Computed values

r2SCAN run on CaMg4Au2 (space group P42/mnm, #136) finished: volumetric mass density = 5.75 g/cc, energy above the convex hull of competing phases = 19 meV per atom, energy of cohesion = 2.78 eV/atom, DOS at EF = 0.38 per eV per atom